HSE06 run on AlGaNa2Se4 (space group I-42m) finished: calculated lowest direct bandgap = 3.26 eV, calculated SOC-corrected band gap = 2.99 eV, crystallographic density D_x = 4.11 g cm⁻³, signed distance to the hull of all other phases (positive above) = 28 meV atom⁻¹
r2SCAN+rVV10 run on Al6ZnAs4Se4 (space group F-43m) finished: formation energy per atom = -0.8 eV atom⁻¹
HSE06 run on Mg4Sb2O9 (space group P-3c1) finished: calculated energy gap = 4.8 eV
HSE06 run on Ag32Cu15Ga2O4(PO4)15 (space group P1) finished: calculated SOC-corrected band gap = 1.27 eV
r2SCAN+U run on MnSmSrO4 (space group I4mm) (remark: 4f moments left out; the magnetic order is undecided) finished: maximum on-site magnetic moment = 3.34 μ_B, volume magnetization μ_0M = 0.51 T, magnitude of the spin polarisation P at the Fermi energy = 100 %, FM stabilisation energy against the most favourable competing order = 1 meV per magnetic atom
r²SCAN run on Cu5AuGa2Al4O12 (space group P2/m) finished: bulk modulus = 184 GPa
r²SCAN run on Sr3CdO4 (space group I-43m) finished: crystallographic density D_x = 5.68 g cm⁻³, signed distance to the hull of all other phases (positive above) = 22 meV atom⁻¹, cohesive energy = 4.75 eV atom⁻¹
HSE06 run on BeZnHgTe3 (space group C2221) finished: calculated energy gap = 2.0 eV
r2SCAN+rVV10 run on NbRbSe2(0001) surface (space group P63/mmc) (remark: may be polar) finished: E_surf = 1.1 J/m^2
r2SCANh run on TiCu4Te4 (space group I-42m) finished: calculated energy gap = 1.6 eV
r2SCAN+rVV10 run on Ga4BaK2Si8Te24 (space group P422) finished: formation energy per atom = -0.4 eV atom⁻¹
r2SCAN+U run on Ba3ZnV4(PO4)8 (space group P1) finished: bulk modulus = 61 GPa
r2SCAN+rVV10 run on K3SbS3 (space group P213) finished: formation energy per atom = -1.2 eV atom⁻¹
the tool for HSE06 with many-body dispersion run on RhPt2PdSe4I2F2 (space group P1), scheme: MBD-FI, parts: layers finished: HSE06 interlayer binding energy without van der Waals correction = -2.6 meV/Å²
r2SCAN+rVV10 run on BTe (space group P63/mmc) finished: magnetic moment per atom = 0.0 μ_B/atom
r²SCAN run on TlMo4B4 (space group Immm) finished: average volume per atom = 12 Å^3/atom